Computed values

With DFT-LDA, we obtain for HfZrSnC [P-6m2] a density of states N(E) averaged over approximately EF ± 0.2 eV of 0.394 states/eV per atom.
Calculations on hexagonal TaRhNi [P63/mmc] with DFT-LDA (remark: doubtful) yield a density of states N(E) averaged over approximately EF ± 0.2 eV of 0.416 states/eV per atom.
Calculations on cubic Ca3Zn [Pm-3m] with HISS yield a density of states N(E) averaged over approximately EF ± 0.2 eV of 0.762 states/eV per atom.
With DFT-LDA, we obtain for orthorhombic Hf2VSi2Ge [Cmmm] (at the lattice parameters of Ti2VSi2Ge) a density of states N(E) averaged over approximately EF ± 0.2 eV of 0.530 states/eV per atom.
Calculations on trigonal BaLaAu2Sn2 [P-3m1] (under uniaxial strain of +1.5% in the [0001] direction) with TPSS yield a density of states N(E) averaged over approximately EF ± 0.2 eV of 0.476 states/eV per atom, a strain-induced change in total energy of 0.603 meV per atom and a σ (uniaxial, tension positive) of 0.584 GPa.
Calculations on tetragonal YNi2Al [P4/mmm] with optB86b-vdW yield a density of states N(E) averaged over approximately EF ± 0.2 eV of 0.603 states/eV per atom and a mean Fermi velocity ⟨vF⟩ of 4.616 10⁵ m/s.
With DFT (PBEsol), we obtain for hexagonal WPt5 [P-62m] (uniaxial [1-100] strain of +3%, laterally clamped) a density of states N(E) averaged over approximately EF ± 0.2 eV of 1.102 states/eV per atom, a strain-induced change in total energy of 17.04 meV per atom and a σ (uniaxial, tension positive) of 11.38 GPa.
With DFT (PBEsol), we obtain for tetragonal MnCo2Pd [P4mm] (under 6 GPa) a density of states N(E) averaged over approximately EF ± 0.2 eV of 0.890 states/eV per atom, a mean Fermi velocity ⟨vF⟩ of 2.720 10⁵ m/s, a DOS spin polarization near EF of -15.07 % and a largest local magnetic moment (spin contribution) of 3.314 Bohr magnetons.
Calculations on tetragonal RbBaAgVSe4 [I-4] with DFT (PBEsol) yield a density of states N(E) averaged over approximately EF ± 0.2 eV of 0.440 states/eV per atom, a DOS spin polarization near EF of 99.91 %, an elastic stiffness c11 of 52.46 GPa, an elastic stiffness c12 of 26.52 GPa, an elastic stiffness c13 of 15.61 GPa and an elastic stiffness c33 of 45.76 GPa.
With HSE06 hybrid DFT, we obtain for tetragonal In4GeS3 [I4/mmm] a density of states N(E) averaged over approximately EF ± 0.2 eV of 0.229 states/eV per atom, a G_VRH of 35.51 GPa, an E_VRH of 90.40 GPa, an elastic stiffness c11 of 119.7 GPa, an elastic stiffness c12 of 38.23 GPa and an elastic stiffness c13 of 38.55 GPa.
Calculations on cubic NiAlGe [F-43m] (under 12 GPa) with N12 yield a density of states N(E) averaged over approximately EF ± 0.2 eV of 0.301 states/eV per atom and a mean Fermi velocity ⟨vF⟩ of 9.794 10⁵ m/s.
Calculations on orthorhombic Cu5Ga [Cmmm] with DFT (PBEsol) yield a density of states N(E) averaged over approximately EF ± 0.2 eV of 0.319 states/eV per atom, a G_VRH of 48.70 GPa, an E_VRH of 132.4 GPa, a polycrystalline Poisson's ratio ν (Hill average) of 0.359, a longitudinal sound velocity vl (polycrystalline) of 4.935 km s⁻¹ and a transverse acoustic velocity vT in polycrystalline form of 2.314 km s⁻¹.
Calculations on rhombohedral Hf2TiN2 [R-3m] (+3.38% shear deformation between [0001] and [1-100]) with HSE03+SOC (remark: doubtful: the average over energy may be far from the value at the Fermi level itself, and can even change the other way) yield a density of states N(E) averaged over approximately EF ± 0.2 eV of 0.313 states/eV per atom.
Calculations on orthorhombic In2Al2N3Sb [Pmm2] with HSE06 hybrid DFT yield a density of states N(E) averaged over approximately EF ± 0.2 eV of 0.138 states/eV per atom.
With DFT (PBEsol), we obtain for trigonal Ca3Au2 [P-3m1] a density of states N(E) averaged over approximately EF ± 0.2 eV of 0.759 states/eV per atom, a G_VRH of 15.70 GPa, an E_VRH of 41.85 GPa, an elastic stiffness c11 of 61.51 GPa, an elastic stiffness c12 of 31.61 GPa and an elastic stiffness c13 of 32.83 GPa.
Calculations on hexagonal Zr5AlC2 [P-6m2] with SCAN yield a density of states N(E) averaged over approximately EF ± 0.2 eV of 0.390 states/eV per atom.